Simulation summary

periodic (001) heterostructure of rutile-structured TiO₂ and GeO₂, 1 and 3 cation planes in turn, stress-free, space group Cmmm, the ideal rutile cell's axes a ≤ b, single domain at 0 K and fixed strain / DFT (PBEsol) (remark: the same calculation in r2SCAN+rVV10 missed its lab check; undoped rutile TiO2 comes out much too soft) / ⟨εs⟩ 25.8 / zero-frequency relative permittivity along the layer normal 19.4 / static dielectric tensor component εaa 29.1 / static dielectric constant along b 29.1 / static dielectric constant along c 19.4
Sc₂Rh₅GaB₂ in P4/mbm, tetragonal, r2SCAN-relaxed structure / r²SCAN + Boltzmann transport with a constant relaxation time (remark: this method missed its lab check on Hall coefficients for a constant mean free path; so anisotropic that a polycrystal's value can lie far from the mean) / ordinary Hall coefficient R0 at 295 K in a weak field parallel to a (negative for electron-like carriers) 6.44 ×10⁻¹⁰ m³/C / low-field ordinary Hall coeff. (295 K, B ∥ c, n-type negative) 17.5 ×10⁻¹⁰ m³/C / ordinary Hall effect (OHE) coefficient averaged over orientations at 295 K (weak field, negative for electrons) 10.1 ×10⁻¹⁰ m³/C
gaseous Si(NMe2)2(OMe), name: bis(dimethylamido)(methoxo)silicon / binary-encounter-Bethe (BEB) theory on Hartree-Fock orbitals with an ωB97M-V threshold (remark: not checked against measurements) / total electron impact ionisation cross-section at 50 eV 20.9 Å² / total electron impact ionisation cross-section at 70 eV 22.4 Å² / total electron impact ionisation cross-section at 100 eV 22.0 Å² / total electron impact ionisation cross-section at 200 eV 17.6 Å² / total electron impact ionisation cross-section at 500 eV 10.4 Å² / total electron impact ionisation cross-section at 1000 eV 6.32 Å²
OH-terminated amorphous Ta₂O₅ (4.7 OH nm⁻²), MoO2Cl2 adsorbed on a full inhibitor layer of bis(dimethylamino)dimethylsilane (bound by SiMe2(NMe2)2 + H* → SiC4H12N* + C2H7N; 3.1 per nm²), less one molecule per cell,, 1.27 nm² supercell / r²SCAN+rVV10 (remark: a better pose may have been missed; one patch of a glass that a learned potential made; the slab has a lower form) / minimum interatomic distance between O of the adsorbed molecule and H of the substrate surface 1.80 Å / z-position of the precursor Mo relative to the top heavy atom of the undisturbed layer -0.8 Å / net molecular charge in the adsorbed state (Bader partitioning) -0.09 e
AlClF₂ on Al/Ni-terminated NiAl(110) / r²SCAN+rVV10//rev-vdW-DF2 (remark: the same calculation in rev-vdW-DF2 missed its lab check) / energy of adsorption (negative = exothermic) -2.19 eV / formation energy referenced to solid Al and gas-phase HCl, HF and H₂ -5.77 eV
elementary step SiBrCH₃* + * → CH₃* + SiBr* on tetragonal WSi₂(112) with Si termination / harmonic transition-state theory on RPBE//rev-vdW-DF2 (remark: a much lower path may exist) / log10 k_fwd (s⁻¹) at 200 °C -1.9 / log10 k_fwd (s⁻¹) at 300 °C 0.6 / log10 k_fwd (s⁻¹) at 400 °C 2.4 / common logarithm of the rate constant of the back reaction in s⁻¹ per site, at 300 °C and unit coverages -1.9
monoclinic (P21/c) HfO2 with Si on 3.12% of the cation sites and Ti on 3.12% of the cation sites, stress-free, one quasi-random Hf30SiTiO64 cell / r²SCAN+rVV10 / effective coordination number of silicon 4.9 / mean bond distance of Si to its bonded neighbours 1.789 Å / effective coordination number of hafnium 6.6 / mean bond distance of Hf to its bonded neighbours 2.119 Å / effective coordination number of titanium 5.4 / mean bond distance of Ti to its bonded neighbours 1.987 Å
atomic F adsorbed on bare W(110), coverage 0.88 per nm² / vdW-DF2 (remark: the same calculation in r2SCAN+rVV10 missed its lab check) / adsorption energy, defined as E(adsorbate/surface) − E(surface) − E(free adsorbate) -4.85 eV / adsorption energy relative to ½ F₂ -3.94 eV
oxygen interstitial (O_i) in amorphous InGaZnO₄, charge -2, as an oxide ion, with O bonded to Ga at 1.86 Å, Ga at 1.92 Å, Zn at 1.94 Å / DFT (r2SCAN) (remark: a learned potential made the glass) / harmonic wavenumber of the highest localised defect vibration (host immobilised) 661 1/cm / net Bader charge of that oxygen atom -1.34 e
amorphous Ga₂O₃ (a-Ga₂O₃), Ga atom (neighbours O at 1.90, 2.01, 2.01, 2.05 and 2.18 Å; H at 1.73 Å; nearest metal Ga at 2.96 Å; 1.73 Å from the defect) at an O vacancy holding one H (charge 0; as H on metal; the missing O was bonded to 3 Ga; nearest metals Ga at 2.2 Å, Ga at 2.4 Å, Ga at 2.6 Å, Ga at 3.1 Å and Ga at 3.3 Å) / DFT (r2SCAN) (remark: not checked against measurements; a learned potential made the glass; this method's Ga and In couplings were 30 to 70% too small in two measured radicals; the isotropic part lacks core polarization; this form is never the stable one in HSE06) / A_iso(⁶⁹Ga) 45.5 MHz / smallest-magnitude principal value of the ⁶⁹Ga hyperfine tensor 43.1 MHz / intermediate-magnitude principal value of the ⁶⁹Ga hyperfine tensor 43.4 MHz / largest-magnitude ⁶⁹Ga A-tensor principal component 49.9 MHz
the reaction NH* + O* → OH* + N* on Mo(110) / harmonic transition-state theory on rev-vdW-DF2 (remark: this method missed its lab check on barriers) / log10 of the forward rate constant in s⁻¹ at 200 °C, per site at unit coverages -2.8 / log10 of the forward rate constant in s⁻¹ at 300 °C, per site at unit coverages -0.1 / log10 of the forward rate constant in s⁻¹ at 400 °C, per site at unit coverages 1.9 / common logarithm of the rate constant of the back reaction in s⁻¹ per site, at 300 °C and unit coverages 7.8
F adatom on Si-terminated Mo₃Si(110) / detailed balance with unit sticking on r²SCAN+rVV10//rev-vdW-DF2 (remark: the same calculation in rev-vdW-DF2 missed its lab check on binding energies) / log10 of the rate constant for desorption in s⁻¹ at 200 °C -37.4 / log10 of the rate constant for desorption in s⁻¹ at 300 °C -28.4 / log10 of the rate constant for desorption in s⁻¹ at 400 °C -22.0
reaction of adsorbed Al(C₂H₅)₃F with adsorbed TiF₃ to give adsorbed Al(C₂H₅)₂F and adsorbed Ti(C₂H₅)F₃ on Al-terminated γ-TiAl(110) / harmonic transition-state theory on RPBE//rev-vdW-DF2 / common logarithm of the rate constant of the back reaction in s⁻¹ per site, at 300 °C and unit coverages 2.0
amorphous In-Ga-Zn oxide (In:Ga:Zn = 3:1:2), O atom (bonded to 3 In; 2.94 Å from the defect) at interstitial H (charge +1; as a hydroxyl; nearest metals In at 2.6 Å, In at 2.7 Å, Ga at 2.9 Å, In at 3.0 Å and Ga at 3.1 Å) / LAK on r²SCAN geometries (remark: such values missed their lab check; a learned potential made the glass) / ¹⁷O NMR quadrupolar coupling parameter C_Q 4.15 MHz
OH-terminated amorphous TiO₂ (4.1 OH nm⁻²), trichloro(cyclopentadienyl)hafnium adsorbed, 1.46 nm² supercell / transition-state theory on ωB97M-V//r²SCAN+rVV10 (remark: not checked against measurements; one patch of a glass that a learned potential made) / Arrhenius activation energy Ea,des for desorption of the intact molecule, T = 250 °C 1.81 eV / log10 of the molecular desorption rate constant in s⁻¹ at 150 °C -2.3 / log10 of the molecular desorption rate constant in s⁻¹ at 250 °C 1.8 / log10 of the molecular desorption rate constant in s⁻¹ at 350 °C 4.6 / log10 of the molecular desorption rate constant in s⁻¹ at 450 °C 6.6
gas-phase dissociation SiCl3(NEt2) → SiCl2(NEt2) + Cl / PBE0-D3(BJ)//ωB97X-D3(BJ) (remark: not checked against measurements) / dissociation energy at 0 K 4.62 eV
isolated neutral Cl–Ir atom pair, lowest-lying state found, classical elastic scattering, repulsive part of the interaction, Ir initially at rest, vs. Cl lab kinetic energy / scalar-relativistic r²SCAN (remark: not checked against measurements) / nuclear stopping cross-section εn at an incident energy of 118 eV 125 eV Å² / nuclear stopping cross-section εn at an incident energy of 355 eV 241 eV Å² / nuclear stopping cross-section εn at an incident energy of 1184 eV 440 eV Å² / nuclear stopping cross-section εn at an incident energy of 3553 eV 679 eV Å²
alpha-quartz SiO₂, oxygen-site selenium, total magnetic moment 2 μB for q = +2 and 1 μB for q = +1, metastable configuration at q = +2 / HISS (remark: this method missed its lab check) / (+/2+) defect level above the top of the valence band 1.67 eV / (+/2+) defect level below the bottom of the conduction band 7.30 eV
Ge(100)-(2×1):H with one H per dimer atom, etch step (*Ge)GeF3 + HF(g) + H2O(g) → *GeH + GeF4(g) + H2O(g) (HF breaking the last Ge-Ge back bond, with H2O as the proton's relay; once the site has reacted with 2 HF), 1.28 nm² surface cell / transition-state theory on HSE06-D3(BJ)//r²SCAN+rVV10 with a ωB97M-V cluster correction (remark: r2SCAN+rVV10 missed its lab check on barriers) / log base 10 of the per-second reaction rate constant of the adsorbed species at 25 °C -30.5 / log base 10 of the per-second reaction rate constant of the adsorbed species at 250 °C -12.9 / log base 10 of the per-second reaction rate constant of the adsorbed species at 600 °C -3.5
tetragonal (P42/nmc) phase of ZrO₂ doped with Gd on 6.25% of cation sites, with 1.56% of the O sites vacant for charge compensation, in-plane lattice fixed to the polar phase's (001) plane at -2% biaxial strain, most stable orientation of this phase, one Zr₃₀Gd₂O₆₃ special quasirandom structure / DFT (r2SCAN) (remark: not checked against measurements) / minimum pseudocubic lattice parameter 4.997 Å / middle pseudocubic lattice parameter 5.160 Å / longest pseudocubic lattice constant 5.186 Å
gaseous SiMe2(SH), name: dimethyl(sulfanyl)silicon / ωB97M-V without VV10//ωB97X-D3(BJ) / molecular dipole moment 1.46 D
homogeneous gas reaction in which TiI₄ and TiCl₄ swap ligands to yield TiClI₃ and TiCl₃I / PBE0-D3(BJ)//ωB97X-D3(BJ) (remark: not checked against measurements) / relative enthalpy ΔH of the singlet TS in step 1 of 2 at 298 K (separated reactants as zero) 10.3 kJ mol⁻¹
monoclinic ZrO2 in P21/c, Ti on Zr's site / DD-RSH-CAM (remark: less sure for a partly filled d or f shell; this method missed its lab check) / (-/0) defect level above the top of the valence band 4.12 eV / (-/0) defect level below the bottom of the conduction band 2.17 eV / (2-/-) defect level above the top of the valence band 5.80 eV / (2-/-) defect level below the bottom of the conduction band 0.49 eV
NF₃ on unpassivated C54-TiSi₂(001), coverage 0.64 per nm², reacted: split into N (on Si and Ti), F (on Si) and 2 × F (on Ti), 3 F-N bonds opened / rev-vdW-DF2 (remark: not checked against measurements; the thin slab distorts; the surface is metastable, as it has a lower form; other products may be lower) / energy change on reactive adsorption of the gas-phase molecule (negative if exothermic) -12.84 eV
subsurface interstitial C under the Ru(10-10) surface, 1.4 C atoms/nm², most stable site up to 2.15 Å deep / rev-vdW-DF2 (remark: this method missed its lab check on pure metals) / ΔE_abs of C vs. gas-phase CH₄ − 2 H₂ (negative = exothermic) 2.18 eV / relative energy vs. surface C 0.74 eV
gaseous PdS⁻, doublet, anion of: palladium monosulfide / ωB97X-D3(BJ) / Hirshfeld charge of the palladium atom -0.16 e / Hirshfeld charge of the sulfur atom -0.84 e / Hirshfeld Nα − Nβ for the Pd atom 0.35 / Hirshfeld Nα − Nβ for the S atom 0.65
gaseous TaMe2⁻, triplet, anion of: dimethyltantalum / r²SCAN-D4//ωB97X-D3(BJ) (remark: the singlet is spin-contaminated, so the true gap is probably about twice this; a ground state's spin is unsure) / S–T gap E_singlet − E_triplet (without ZPVE) -0.03 eV
inverse perovskite Ti₃InC, r2SCAN-relaxed structure / DFT (PBEsol) / ballistic conductance per unit area across the (001) plane 0.470 ×10¹⁵ S/m² / ballistic conductance per unit area across the (110) plane 0.446 ×10¹⁵ S/m² / ballistic conductance per unit area across the (111) plane 0.442 ×10¹⁵ S/m²
BPSG with an atomic ratio B:P:Si = 3:2:14 (modeled as Si₂₈B₆P₄O₇₅), reaction B-O + H2 → B-H + H-O of one molecule with one B-O bond, single site picked for low TS energy, d(B–O) = 1.35 Å, attacked B coordination 3 O, leaving O coordination 1 B + 1 Si, ∠B–O–Si = 134° / r²SCAN+rVV10 (remark: the glass is a bond-switching model; the highest of 2 saddles; the attacked bond doesn't fully break) / zero-point energy correction to the transition-state energy relative to the free gas and the empty glass 0.13 eV
CaSn in Cmcm, orthorhombic, r2SCAN-relaxed structure, c < a < b / r²SCAN + spin-orbit coupling + Boltzmann transport with a constant mean free path (remark: the same calculation in r2SCAN missed its lab check; a component's sign depends on the scattering that is assumed) / ordinary Hall coefficient R0 at 295 K in a weak field parallel to a (negative for electron-like carriers) -18.0 ×10⁻¹⁰ m³/C / low-field ordinary Hall constant at 295 K for a field applied along the b direction (positive if hole-like) 0.150 ×10⁻¹⁰ m³/C / low-field ordinary Hall coeff. (295 K, B ∥ c, n-type negative) -4.16 ×10⁻¹⁰ m³/C / ordinary Hall effect (OHE) coefficient averaged over orientations at 295 K (weak field, negative for electrons) -7.35 ×10⁻¹⁰ m³/C
isolated Sn atom on unsupported graphene with a 21.8° tilt GB made up of five- and seven-membered rings / r²SCAN+rVV10 (remark: not checked against measurements) / energy barrier for passing through the monolayer from the landing site 7.68 eV
gas-phase dissociation TaF4(NHMe)⁺ → TaF3(NHMe) + F⁺ / ωB97M-V//ωB97X-D3(BJ) (remark: not checked against measurements) / ΔE of dissociation at 0 K 14.39 eV